Computed values

Task: estimate the derived from r2SCAN and from AFQMC on cohesion (with the RPA's size correction) result for beta-silicon carbide.
Answer: AFQMC cohesive energy density 0.626 eV/Å³

Q: What does derived from r2SCAN and from AFQMC on cohesion (with the RPA's size correction) give for calcite-type magnesium carbonate?
A: The AFQMC cohesive energy density is 0.616 eV/Å³.